Calculated properties

Al5BN6 (space group R3), +1% biaxial strain in the (0001) plane
functional: PET-OMAD-S (machine-learned potential)
energy relative to the unstrained structure: 2.880 meV per atom
average in-plane stress (tensile positive): 4.649 GPa

GaAl6As6Sb (space group R3m), biaxial ε∥ = -1.5%, (0001) plane
functional: GFN1-xTB (tight binding)
energy relative to the unstrained structure: 4.085 meV per atom
average in-plane stress (tensile positive): -1.982 GPa